Simulation summary

When BaI2 (space group Fm-3m) is calculated with r2SCAN, the total magnetic moment per atom is 0.00 μB per atom. We ran r2SCAN on Mn4Pt3Al4 (space group P4/mmm) and found that its enthalpy of formation is -0.73 eV per atom. When LiIO3 (space group P6_3) is calculated with r2SCAN, the total magnetic moment per atom is 0.00 μB per atom. When TlAgS2 (space group P-1) (nonmagnetic calculation) is calculated with r2SCAN, the atomic volume is 25.8 Å3/atom. When Cu2Hf2O5 (space group Immm) is calculated with r2SCAN, the atomic volume is 12.4 Å3/atom. We ran r2SCAN+U on CuSnO3 (space group P-1) and found that its enthalpy of formation is -1.40 eV per atom. We ran r2SCAN on Sn3Ge2 (space group C2) and found that its ρ_calc is 5.55 g/cm³, its decomposition energy ΔEd (compound minus competing phases) is 49 meV atom⁻¹, its energy of cohesion is 3.46 eV per atom and its N(EF) is 0.01 per eV per atom. When Hf2TiO5 (space group P-1) is calculated with r2SCAN+U, the atomic volume is 12.2 Å3/atom. We ran r2SCAN on Ca3IrO6 (space group P2_1/c) and found that its bulk modulus is 129 GPa. When LiCoPd2Be2 (space group P4/mmm) is calculated with r2SCAN, the atomic volume is 10.9 Å3/atom. When MoMn3As3 (space group Cm) is calculated with r2SCAN+rVV10, the max. atomic moment is 3.87 Bohr magnetons, the saturation magnetisation μ_0M_s is 0.73 T, the absolute DOS spin polarization at EF is 2 % and the magnetic energy difference ΔE = E_other − EFM (lowest-energy other order) is -26 meV per magnetic atom. We ran r2SCAN+rVV10 on BiMoS3 (space group P2_1) and found that its ρ_calc is 5.87 g/cm³, its decomposition energy ΔEd (compound minus competing phases) is 86 meV atom⁻¹ and its energy of cohesion is 4.22 eV per atom. We ran the RPA on a second structure type (on r2SCAN's orbitals) on NaCaSb (space group Pnma) and found that its ΔE_RPA (ZrBeSi-type phase − this phase) is -30 meV atom⁻¹. When Na9Li4Fe3Zr3Ti5O27 (space group P1) is calculated with r2SCAN, by a search for non-collinear orders, the total magnetic moment allowing for noncollinear order is 0.00 μB per formula unit. When ReIr (space group Pmma) is calculated with r2SCAN, the modulus of elasticity in shear is 247 GPa and the Young's modulus E is 616 GPa. We ran r2SCAN on Cr2Cu5Ga3 (space group P4/mmm) and found that its enthalpy of formation is -0.04 eV per atom. We ran HSE06 on NiFe2O4 (space group Ima2) and found that its enthalpy of formation is -1.70 eV per atom. Experiment gives NiFe2O4 (cubic, Fd-3m) a formation enthalpy of -1077 kJ/mol, or -1.595 eV/atom. We ran r2SCAN on Sc2Re (space group R-3m) and found that its atomic volume is 20.7 Å3/atom. We ran r2SCAN+U+rVV10 on Cu2TiO4 (space group P2/m) and found that its enthalpy of formation is -1.85 eV per atom. We ran r2SCAN+U on CdCoMn2Ti2O8 (space group Imm2) and found that its total magnetic moment per atom is 0.00 μB per atom. We ran r2SCAN+DMFT on the frontier bands at 600 K, paramagnetic on RuNbO4 (space group I41md) (bands: r2scan, kelvin: 600) and found that its paramagnetic gap from DMFT on the frontier bands is 0.0 eV and its long-lived local moment along one axis from paramagnetic DMFT on the frontier bands is 0.7 Bohr magnetons. We ran r2SCAN+rVV10 on Cs2Ba3Bi4 (space group P2_1/c) and found that its ρ_calc is 6.21 g/cm³, its decomposition energy ΔEd (compound minus competing phases) is 24 meV atom⁻¹ and its energy of cohesion is 2.95 eV per atom. When Cs2Ga2(O2)(PO4)2 (space group P-1) is calculated with r2SCAN+U, the total magnetic moment per atom is 0.00 μB per atom. When Lu4Cu2O7 (space group P2_1/m) is calculated with r2SCAN, the ρ_calc is 8.36 g/cm³ and the energy of cohesion is 6.47 eV per atom.